compound & symmetry & method & remark & bulk modulus K [GPa] \\
\hline
InMg5Si & P4/mmm, No. 123 & SevenNet-0 (machine-learned potential) & - & 41 \\
BeCdHgTe3 & Cm & PET-OMAD-S+D3(BJ) (machine-learned potential) & - & 51 \\
GaBrI2 & C2/m & DFT (LDA) & - & 10 \\
BCu2LaZn2 & P4/mmm, No. 123 & MACE-MPA-0 (machine-learned potential) & - & 81 \\
AgCuFr2OS3 & Cm, No. 8 & DFT (PBEsol) & - & 17 \\
MnPt2 & Immm & DFT (PBEsol) & not the ground state & 212 \\
Ba2SrZn2 & P-3m1, No. 164 & DFT (PBEsol) & - & 18 \\
MgMn4Nb & F-43m, No. 216 & DFT (PBEsol) & - & 212 \\
In2Te5 & I4/m, No. 87 & DFT (PBEsol) & - & 20 \\
Ag2Ga2Zn & P-3m1, No. 164 & DFT (PBEsol) & - & 82 \\
Zr2InAl & Cmmm & DFT (PBEsol) & - & 108 \\
AsCo4Ge3La2 & Amm2, No. 38 & MACE-MPA-0 (machine-learned potential) & - & 108 \\
AlMoW2 & Ama2, No. 40 & DFT (PBEsol) & - & 258 \\
HO3ScSr2 & I4mm, No. 107 & MACE-MPA-0 (machine-learned potential) & - & 100 \\
GaSi2Y2 & P4/mbm, No. 127 & DFT (PBEsol) & - & 82 \\
AgAl7 & P2/m, No. 10 & DFT (PBEsol) & - & 88 \\